Formula & Space group & System & Functional & Result \\
\hline
Ti$_4$Sr$_3$BaO$_{12}$ & Amm2, #38 & - & rigid-ion Morse (force field) & lowest ω$_{opt}$(Γ) (< 0 if imaginary) 114.9 cm⁻¹ \\
Mo$_3$WSe$_3$Te$_5$ & P3m1, #156 & under biaxial strain of -3% in the (0001) plane & rev-vdW-DF2 & strain perpendicular to the (0001) plane 1.528 % \\
C7H5IO2 & P21 & - & LDA & electron band mass 4.29 m_e \\
NbWRu2Ni4Si10 & C2 & at 4.5 GPa & r2SCAN & calculated energy gap 0.00 eV \\